DFT results

crystal, symmetry, functional, V/N [Å³/atom]
cubic Ru1 Ti3, Fm-3m, PET-OMat-S (machine-learned potential), 15.6